Computed values

| Crystal | System | Theory | Remark | N 1s binding energy shift with respect to N bound to 2 C and one Si in gaseous tris(dimethylamino)silane [eV] |
|---|---|---|---|---|
| dehydrated amorphous SiO2 surface exposing strained silicon atoms and bearing 1.4 free OH groups per square nanometer | N atom (in C2H6N; bonded to 2 C, and to Si of the surface) of reacted SiH(NMe2)3 (split into C4H13N2Si (on O) and C2H6N (on Si)), adsorbed at a surface density of 0.69 × 10¹⁴ per cm² | HSE06 ΔSCF on r2SCAN+rVV10 geometries | not checked against measurements; one small patch, and a learned potential made the glass; the surface is metastable, as it has a lower form; other products may be lower | 0.74 |